Computed values

orthorhombic PrTe2Se in Cmcm / r2SCAN+rVV10 / centre-to-centre layer separation in the crystal 12.81 Å / minimum interatomic separation between neighbouring layers 4.33 Å